First-principles data

Q: What does DD-RSH-CAM give for Pb on Cu's site in Cu2O (Pn-3m) (remark: this charge state isn't settled)?
A: The nearest-neighbour Pb–O distance, charge state +1 is 2.33 Å, the displacement of Pb from the lattice site in charge state +1 is 0.02 Å, the nearest-neighbour Pb–O distance, charge state 0 is 2.41 Å and the displacement of Pb from the lattice site in charge state 0 is 0.02 Å.